Simulation summary

Co3VB2 in P6/mmm
functional: PBE
D_calc: 7.23 g cm⁻³
energy relative to competing phases: 190 meV atom⁻¹
energy of cohesion: 5.73 eV/atom
DOS at E_F: 0.80 per eV per atom

FeMnF6 in P21/c
functional: r²SCAN+U
D_calc: 3.67 g cm⁻³
energy relative to competing phases: 3 meV atom⁻¹

RuLaNaH6 in F-43m
functional: r2SCAN
D_calc: 4.61 g cm⁻³
energy of cohesion: 3.41 eV/atom

RuFeRa2O6 in P-6m2
functional: r²SCAN+U
D_calc: 8.09 g cm⁻³
energy relative to competing phases: -29 meV atom⁻¹